Calculated properties

Task: estimate the rev-vdW-DF2 result for a 6-layer stack of BN in Ab Bc Ab Bc Ca Bc stacking (sites lettered from the bottom, anions in capitals) (remark: not checked against measurements).
Answer: calculated band gap 4.13 eV

Q: What does HSE06 on r²SCAN geometries give for an O atom (bonded to 2 In and 1 Ga; 3.42 Å from the defect) at an O vacancy (charge 0; the missing O was bonded to 2 In and 2 Ga; nearest metals In at 1.8 Å, Ga at 1.8 Å, In at 2.1 Å, Ga at 2.3 Å and Ga at 3.7 Å) in amorphous In-Ga oxide (In:Ga = 2:1) (remark: such values missed their lab check; a learned potential made the glass)?
A: The quadrupole coupling C_Q of ¹⁷O is 5.86 MHz.

Task: estimate the LDA + Landauer transport result for Mn at the Σ5 CSL twist boundary on the (001) plane of fcc Cu (substitutional solute on the Cu site, 3.13 atoms nm⁻²) (remark: the same calculation in r2SCAN missed its lab check on pure metals' clean boundaries; what a magnetic solute adds depends strongly on the functional; may not be converged).
Answer: specific resistance of one spin channel alone (spin up) 0.338 fΩ m² and specific resistance of one spin channel alone (spin down) 0.863 fΩ m²

Task: estimate the r2SCAN result for PtAl₂ (space group Fm3̄m, No. 225) (CaF2-type, (111) biaxial tension, equal in-plane strains, zero out-of-plane normal stress) (remark: past the first instability in r2SCAN).
Answer: strain energy (at 20% biaxial strain) 702.3 meV/atom and strain energy (at 22% biaxial strain) 812.2 meV/atom

Q: What does r²SCAN+rVV10 give for non-polar orthorhombic (Pbcn) Hf0.5Zr0.5O2 with N on 3.12% of the anion sites and F on 3.12% of the anion sites (fully relaxed Hf₁₆Zr₁₆O₆₀N₂F₂ supercell, one special quasi-random structure) (remark: not checked against measurements)?
A: The energy relative to the polar Pca21 phase is 108.4 meV per formula unit.

Task: estimate the B2GP-PLYP-D3(BJ)//ωB97X-D3(BJ) result for the gas-phase ion-pair formation e⁻ + Fe(cod) → Fe⁻ + cod⁺ + e⁻ (cod: 1,5-cyclooctadiene) (remark: not checked against measurements).
Answer: thermochemical threshold energy at 0 K 8.89 eV

Q: What does r2SCAN give for an In atom (bonded to 6 O at 2.03 to 2.35 Å) in amorphous oxide of In and Zn in the atomic ratio 5:1 (pristine structure from quench run 6) (remark: such values missed their lab check, which had only other elements; a learned potential made the glass)?
A: The quadrupole coupling C_Q of ¹¹⁵In is -248 MHz and the field-gradient asymmetry η is 0.36.

Task: estimate the PBEsol ΔSCF on r²SCAN geometries result for interstitial Au (Auᵢ) in GaAs (charge +1, atom: As with 4 Ga at 2.45 to 2.67 Å and 1 Au at 2.55 Å, 2.5 Å from the defect) (remark: such values missed their lab check; one k-point can split like atoms by about 0.3 eV).
Answer: core-level As 3d binding-energy shift (relative to the perfect crystal) 0.25 eV

Task: estimate the r2SCAN result for the (111) surface of SrTiO3 (space group Pm-3m) (cubic perovskite structure, 15.8 Å slab, relaxed in the 1×1 cell, a cut that shares one atomic plane's atoms between the two sides, with O outermost on one side and Sr and O on the other, on the side cut with O outermost, for the outermost O atom) (remark: in r2SCAN the structure is unstable, or nearly so, even before it's strained; may depend on the slab's thickness).
Answer: outward displacement from the bulk site -0.24 Å, lateral displacement from the bulk site 0.24 Å, Bader charge -1.08 e and shortest O-Ti distance 1.686 Å

Q: What does binary-encounter-Bethe (BEB) theory on G0W0 levels//ωB97X-D3(BJ) give for gaseous SiF2 (name: silicon difluoride) (remark: not checked against measurements)?
A: The electron-impact ionization rate coefficient (Maxwellian electrons, kT = 2 eV) is 6.1e-17 m³/s, the electron-impact ionization rate coefficient (Maxwellian electrons, kT = 3 eV) is 5.9e-16 m³/s, the electron-impact ionization rate coefficient (Maxwellian electrons, kT = 5 eV) is 4.5e-15 m³/s and the electron-impact ionization rate coefficient (Maxwellian electrons, kT = 10 eV) is 2.8e-14 m³/s.

Task: estimate the LC-ωPBE result for a near-interface Ge dangling bond with three Ge back-bonds at SiO₂/Ge(001) (1.1 Å into the Ge from interface 2, total charge 0, reaction: Ge• + H2O → Ge-OH + H) (remark: one path at one site in one model; the released atom ends up bonded, not free; not checked against measurements).
Answer: reaction energy (final less initial state) 0.98 eV

Q: What does LC-ωPBE-D3(BJ)/SMD//B3LYP-D4 give for Si–N bond cleavage by OH⁻ at Si(NH₂)₂-NH in the Si(NH₂)₂NH(SiH₂NH)₃ ring (silicon nitride cluster model) in aqueous solution (explicit solvation by 3 further H2O, 1 mol dm⁻³ etchant, by an associative mechanism) (remark: this method missed its lab check; the change with temperature is unreliable; ωB97M-V's Si-N barriers are far below those from measured etch rates)?
A: The log10 of the Eyring rate per bond in s⁻¹ (80 °C, 1 mol/L of etchant) is 0.5.

Q: What does r2SCAN give for substitutionally S-doped InAlP₂ (P-4m2, 1.56% of P sites, 3.4×10²⁰ cm⁻³) (ordered alloy supercell, periodic charge-neutral doping, pristine r2SCAN lattice constants, SOC not included) (remark: the same calculation in HSE06 missed its lab check; the sampled k-points may miss some valleys)?
A: The Fermi level above the valence band edge is 2.078 eV, the optical effective mass of the electrons is 0.438 m_e and the unscreened plasma energy is 1.03 eV.

Task: estimate the r²SCAN+rVV10 result for the band of the Ge-H stretch of GeH3 bonded to Ge (mixed with the Si-H stretch of SiH bonded to three Si; 2 modes per cell) at the reacting site after the step Ge2H6(g) → GeH3* + GeH3* (at two bonded surface atoms (bare Ge and bare Ge)) on otherwise H-terminated Si(110) (simulation cell of 1.3 nm²) (remark: the product may have lower forms).
Answer: harmonic wavenumber (intensity-weighted mean) 2158 cm-1, anharmonic wavenumber (Morse estimate) 2080 cm-1 and harmonic wavenumber with D in place of H 1540 cm-1

Q: What does HSE06 on r²SCAN+rVV10 geometries give for layered hexagonal (held flat) Zn0.67Mg0.33O with Ge on 4.17% of the cation sites and compensating vacancies on 4.17% of the cation sites (stress-free, one quasi-random Zn28Mg16Ge2O48 cell) (remark: not checked against measurements)?
A: The highest filled level relative to the wurtzite phase's (aligned at the anions) is 0.01 eV and the lowest empty level relative to the wurtzite phase's (aligned at the anions) is 0.07 eV.

Q: What does HSE06 give for HfO₂ in the tetragonal P42/nmc phase with 6.25% aluminum and 3.12% molybdenum substitution on the cation sublattice (fully relaxed Hf₂₉Al₂MoO₆₄ supercell, one special quasi-random structure) (remark: not checked against measurements; the tetragonal cell is distorted, and is tetragonal only on average)?
A: The mean optical permittivity is 4.34.